Relaxed structures from a DFT study of the aqueous equilibrium [Fe(H2O)6]²⁺ + I⁻ ⇌ [FeI(H2O)5]⁺ + H2O

They can include metastable forms and fragments. Learned potentials proposed many of the starting structures.

A dissolved species (1 Fe, 10 H, 1 I and 5 O atoms, charge +1, quintet), relaxed in B3LYP-D4 in a continuum of water:
17
pbc="F F F"
Fe -0.178 -0.263 0.011
I -1.439 -2.745 0.44
O 0.639 1.747 -0.257
O 1.831 -1.041 -0.176
O 0.215 0.032 2.117
O -0.326 -0.459 -2.136
O -2.054 0.783 0.099
H 1.931 -1.84 -0.718
H 0.283 0.949 2.432
H -2.042 1.66 0.517
H 0.608 2.123 -1.152
H 0.408 -0.115 -2.672
H -0.361 -0.423 2.753
H 2.247 -1.254 0.676
H -0.513 -1.345 -2.485
H 1.55 1.884 0.048
H -2.799 0.307 0.504

A dissolved species (1 Fe, 8 H, 1 I and 4 O atoms, charge +1, quintet), relaxed in B3LYP-D4 in a continuum of water:
14
pbc="F F F"
Fe -0.45 -0.142 -0.061
I -2.969 -0.925 -0.421
O 0.14 -1.328 1.641
O -0.086 1.496 1.206
O -0.231 1.298 -1.655
O 1.06 -1.199 -1.067
H 0.148 -2.292 1.526
H -0.335 -1.169 2.473
H 0.394 1.379 2.042
H 0.208 2.345 0.837
H -0.349 0.967 -2.561
H -0.783 2.094 -1.597
H 1.698 -1.738 -0.571
H 1.556 -0.784 -1.792

A dissolved species (1 Fe, 10 H, 1 I and 5 O atoms, charge +1, quintet), relaxed in B3LYP-D4 in a continuum of water:
17
pbc="F F F"
Fe -0.128 -0.215 -0.202
I -1.716 -1.863 -1.849
O 1.159 -1.861 0.367
O 1.345 0.268 -1.691
O 0.973 1.039 1.213
O -1.432 -0.54 1.479
O -1.167 1.59 -0.804
H -1.266 2.297 -0.145
H 1.169 1.943 0.919
H -2.347 -0.802 1.283
H 0.778 -2.751 0.29
H 1.025 0.843 -2.405
H -2.045 1.478 -1.204
H 1.817 0.684 1.534
H -1.496 0.203 2.102
H 1.568 -1.825 1.247
H 1.764 -0.488 -2.134

A dissolved species (1 Fe, 10 H, 1 I and 5 O atoms, charge +1, quintet), relaxed in B3LYP-D4 in a continuum of water:
17
pbc="F F F"
Fe -0.123 -0.131 -0.242
I -1.806 -1.858 -1.711
O 1.128 -1.776 0.403
O 1.102 0.227 -1.974
O 1.332 1.174 0.735
O -1.212 -0.262 1.613
O -1.315 1.614 -0.703
H -1.472 2.261 0.004
H 1.565 0.944 1.649
H -1.187 -1.135 2.038
H 0.786 -2.671 0.245
H 0.905 -0.334 -2.743
H -2.182 1.455 -1.112
H 1.119 2.121 0.755
H -2.153 -0.024 1.567
H 1.451 -1.773 1.319
H 2.064 0.167 -1.843

A dissolved species with 12 outer waters (1 Fe, 34 H, 1 I and 17 O atoms, charge +1, quintet), relaxed in B3LYP-D4 in a continuum of water:
53
pbc="F F F"
Fe -0.326 -0.806 -0.105
I -1.87 -3.342 0.077
O 0.589 1.149 -0.374
O 1.623 -1.751 0.06
O -0.241 -0.521 2.061
O -0.285 -1.182 -2.204
O -2.189 0.252 -0.16
H 1.641 -2.745 0.05
H -0.87 0.142 2.445
H -2.041 1.161 0.197
H 0.528 1.504 -1.296
H 0.482 -0.883 -2.76
H -0.391 -1.357 2.574
H 2.059 -1.468 0.897
H -0.473 -2.098 -2.459
H 1.527 1.284 -0.09
H -2.885 -0.13 0.436
O -1.409 2.744 0.798
H -0.565 2.399 0.434
H -1.827 3.281 0.08
O 3.538 -0.546 -1.582
H 3.609 0.258 -1.028
H 2.904 -1.095 -1.069
O 2.478 -0.425 2.315
H 1.506 -0.323 2.445
H 2.841 -0.738 3.156
O -2.713 3.939 -1.285
H -2.252 4.648 -1.759
H -2.645 3.146 -1.875
O 0.348 1.994 -2.952
H 0.703 2.854 -3.22
H 0.932 1.308 -3.359
O -3.862 -0.547 1.825
H -3.334 0.037 2.414
H -3.588 -1.45 2.052
O 1.807 -0.182 -3.59
H 2.547 -0.286 -2.929
H 2.12 -0.548 -4.43
O 3.183 1.403 0.432
H 3.086 0.836 1.235
H 3.504 2.263 0.742
O -0.642 -2.863 3.362
H 0.194 -3.299 3.59
H -0.977 -3.355 2.586
O -2.082 1.265 2.982
H -1.99 1.701 3.842
H -1.928 1.958 2.296
O 1.511 -4.447 -0.072
H 0.537 -4.509 -0.001
H 1.846 -4.905 0.715
O -2.395 1.593 -2.696
H -1.434 1.69 -2.88
H -2.429 0.995 -1.923
